Computed values

Crystal  Symmetry  System  Method  Remark  Result
ZrNb₂MoS₈  Imm2, No. 44  neutral V_S defect (site 4 of 4), 24-atom simulation cell  r²SCAN+D3(BJ)  -  DOS near E_F (about ±0.4 eV) 0.554 states/eV per atom
MgRh2Ga4  P42/mnm  neutral Ga vacancy, 28-atom cell  DFT (r2SCAN)  -  DOS near E_F (about ±0.4 eV) 0.363 states/eV per atom
Ti₅Co₃  P6₃/mcm, No. 193  -  DFT-PBEsol  -  DOS near E_F (about ±0.4 eV) 1.132 states/eV per atom
Hf₃TaS₇Se  P3m1, No. 156  neutral V_Hf defect (site 3 of 3), 36-atom simulation cell  HSE06+D3(BJ)  -  DOS near E_F (about ±0.4 eV) 0.215 states/eV per atom
Ca₂Pt₃AlSi₄  C222, No. 21  -  optB88-vdW  -  DOS near E_F (about ±0.4 eV) 0.354 states/eV per atom
In₃Al₅P₆Sb₂  Cm, No. 8  neutral V_In defect (site 1 of 3), 48-atom simulation cell  MS1  -  DOS near E_F (about ±0.4 eV) 0.166 states/eV per atom
Li₈IrO₆  R3̄, No. 148  -  hybrid DFT (HSE06)  -  DOS near E_F (about ±0.4 eV) 0.002 states/eV per atom; maximum atom-resolved spin moment 0.626 Bohr magnetons
Zr3W3Al2C4  P3m1  Ta substituting for Zr (site 2 of 3), 1 in 12  hybrid DFT (HSE06)  -  DOS near E_F (about ±0.4 eV) 0.325 states/eV per atom
Pt₅Se₇STe₂  P1̄, No. 2  distant dopant pair  HSE06+D3(BJ)  -  DOS near E_F (about ±0.4 eV) 0.159 states/eV per atom
Co  Fm-3m  Hf substituting for Co, 3.7% Hf  v2-sregTM  -  DOS near E_F (about ±0.4 eV) 0.951 states/eV per atom; spin polarisation near the Fermi level -66.81 %; total magnetization of the cell 43.3 Bohr magnetons; maximum atom-resolved spin moment 1.831 Bohr magnetons
Ir5Cu2  Immm  -  MS-B86bl  -  DOS near E_F (about ±0.4 eV) 0.941 states/eV per atom
BaMg₆Zn₄  P6̄m2, No. 187  -  rVV10  -  DOS near E_F (about ±0.4 eV) 0.419 states/eV per atom
Sc₃URe₈  P3m1, No. 156  -  EV93  -  DOS near E_F (about ±0.4 eV) 1.028 states/eV per atom; spin polarisation near the Fermi level 14.18 %; maximum atom-resolved spin moment 1.413 Bohr magnetons
SrPdAg₄  F4̄3m, No. 216  neutral V_Sr defect, 24-atom simulation cell  hybrid DFT (HSE06)  -  DOS near E_F (about ±0.4 eV) 0.231 states/eV per atom
Mn₂Fe₂Ni  Cm, No. 8  -  hybrid DFT (HSE06)  -  DOS near E_F (about ±0.4 eV) 0.923 states/eV per atom
HfZr2MoN4  P3m1  Nb substituting for Hf, 1 in 4  r²SCAN+SOC  -  DOS near E_F (about ±0.4 eV) 0.460 states/eV per atom
tetragonal ZnV₂O₄  -  Ru_V defect, 1 of 8 replaced  DFT-PBEsol  -  DOS near E_F (about ±0.4 eV) 0.609 states/eV per atom; spin polarisation near the Fermi level 8.52 %; total magnetization of the cell 1.367 Bohr magnetons; maximum atom-resolved spin moment 1.462 Bohr magnetons
Y₃Ru₃Ga₈  C2/m, No. 12  Sc_Y defect (16-fold site), 1 of 6 replaced  HISS  -  DOS near E_F (about ±0.4 eV) 0.357 states/eV per atom
TiAu3Zn2  P4/mmm  -  DFT (LDA)  -  DOS near E_F (about ±0.4 eV) 0.595 states/eV per atom; spin polarisation near the Fermi level 1.40 %; maximum atom-resolved spin moment 0.428 Bohr magnetons
MgZr₅In₆  P1̄, No. 2  Ti_Zr defect (next to 8 In, 1 Mg and 3 Zr), 1 of 10 replaced  DFT-PBEsol  -  DOS near E_F (about ±0.4 eV) 0.631 states/eV per atom
Hf2Pt2Se5Te3  Pm  neutral Te vacancy (site 3 of 3), 24-atom cell  DFT-PBEsol  -  DOS near E_F (about ±0.4 eV) 0.292 states/eV per atom
NbVMo2  Fm-3m  -  AM05  -  DOS near E_F (about ±0.4 eV) 0.766 states/eV per atom
Si₇C₄Ge₃  P1, No. 1  B_C defect (site 1 of 4), 1 of 8 replaced  DFT-PBEsol  -  DOS near E_F (about ±0.4 eV) 0.129 states/eV per atom
W₂SnTe₄Se₂  -  2D sheet  r²SCAN+rVV10  doubtful  DOS near E_F (about ±0.4 eV) 0.366 states/eV per atom
Nb  P6₃/mmc, No. 194  substitutional vanadium (16-fold site), 1 of 36 replaced  HISS  -  DOS near E_F (about ±0.4 eV) 0.553 states/eV per atom
Hf₈Co₄Sn₃Sb  Cm, No. 8  -  hybrid DFT (HSE06)  -  DOS near E_F (about ±0.4 eV) 0.504 states/eV per atom
MoCuAl₄  I4/mmm, No. 139  -  DFT-PBEsol  -  DOS near E_F (about ±0.4 eV) 0.180 states/eV per atom
SrMgPdZn  R3m, No. 160  -  r²SCAN+SOC  -  DOS near E_F (about ±0.4 eV) 0.474 states/eV per atom
TaTi₅O₁₂  C2/m, No. 12  S_O defect (site 2 of 5), 1 of 24 replaced  PBEsol+U  -  DOS near E_F (about ±0.4 eV) 0.464 states/eV per atom
TaW₃Se₅Te₃  P3m1, No. 156  Cl_Se defect (site 1 of 5), 1 of 15 replaced  rMS-RPBEl  -  DOS near E_F (about ±0.4 eV) 0.351 states/eV per atom
B1 AlP  -  -  vdW-DF3-opt2  doubtful  DOS near E_F (about ±0.4 eV) 0.320 states/eV per atom
VCo2Ga3  P4/mmm  Hg substituting for Ga (13-fold site), 1 in 12  HSEsol  -  DOS near E_F (about ±0.4 eV) 0.298 states/eV per atom